{"formula": "Ag₅Cu₃(100)", "sg": "No. 12", "case": "film 13.5 angstroms in thickness", "xc": "DFT-LDA", "remark": "doubtful: it includes the strain energy of another functional's geometry", "E_surf [J/m^2]": 1.71}
{"formula": "InAlS₃", "sg": "No. 12", "case": "2D form, 1-layer-thick film", "xc": "GW (G0W0@PBEsol)", "theoretical E_g [eV]": 3.53}